We ran GGA-PBEsol on InKO₂ (space group P6₃/mmc) and found that its lowest optical phonon at the zone centre (negative if imaginary) is 52.68 cm⁻¹.
We ran r2SCAN+D4 on SrAuAs (space group P63/mmc) and found that its computed gap between filled and empty levels is 0.000 eV.